When TiMoC2 [R-3m] is calculated with r²SCAN, the average Bader volume of Ti is 7.7 Å³, the average Bader volume of Mo is 11.0 Å³ and the average Bader volume of C is 11.0 Å³.
We ran r²SCAN on Ag8AuPd2 [C2/m] and found that its average Bader volume of Pd is 17.1 Å³, its average Bader volume of Ag is 16.4 Å³ and its average Bader volume of Au is 19.7 Å³.